Simulation summary

Formula  Space group  System  Theory  Calculated band gap [eV]
TiInSeS  R3m  lattice fixed to that of ZrInSeS  DFT-PBEsol  0.00
ZrPt2S5Se  P3m1  on the lattice of TiPt2S5Se  r²SCAN+D3(BJ)  0.32
PdAg  Fddd  -  HISS  0.00
Ga<sub>4</sub>N<sub>3</sub>P  P3m1  -  DFT-HSE06  0.00
NbMoV<sub>4</sub>  I-4m2  -  DFT-HSE06  0.00
CsIrSe<sub>2</sub>  R-3m  -  DFT-r2SCAN  1.26
Ta<sub>2</sub>HfSiC<sub>4</sub>  P3m1  -  DFT-r2SCAN  0.00
Ti<sub>2</sub>NbC<sub>2</sub>  C2/c  -  DFT-HSE06  0.00